Computed values

* α-cristobalite SiO₂(101) surface with 4.9 single silanol groups per nm², C atom (in C12H14Y; bonded to H, 2 C and Y; one of 8 alike) of the adsorbed product of the step O-H* + Y(MeCp)3 → O-Y(MeCp)2* + MeCpH, coverage 0.61 per nm²: r2SCAN ΔSCF on r2SCAN+rVV10 geometries (remark: its lab check passed, but had no case like this; the product may have lower forms) C 1s core ionization energy (relative to the vacuum level of the surface with no adsorbate, calibrated using one experimental peak) 289.16 eV
* HfO₂(-111) (monoclinic, hydroxylated, 2.3 terminal OH nm⁻² + 2.3 bridging OH nm⁻²), C atom (bonded to 2 H, N and C; one of 2 alike) of intact adsorbed SiH3(NEt2), coverage 0.76 per nm²: r2SCAN ΔSCF on r2SCAN+rVV10 geometries (remark: its lab check passed, but had no case like this) C 1s core ionization energy (relative to the vacuum level of the surface with no adsorbate, calibrated using one experimental peak) 289.80 eV
* hydroxylated monoclinic ZrO₂ (-111) facet with 4.5 μ-OH groups per nm², C atom (bonded to O and Co; one of 6 alike) of intact adsorbed dicobalt hexacarbonyl tert-butylacetylene, coverage 0.75 per nm²: HSE06 ΔSCF on r2SCAN+rVV10 geometries (remark: its lab check passed, but had no case like this; at best metastable, as a reacted form is lower; less sure, as electrons probably drifted into a level that the hole pulls down) C 1s core ionization energy (relative to the vacuum level of the surface with no adsorbate, calibrated using one experimental peak) 292.95 eV